Computed values

Q: What does r2SCAN give for a (100)-oriented surface of VO (vanadium(II) oxide) (P4/nmm, #129) (film 12.6 angstroms in thickness)?
A: The work function is 3.12 eV.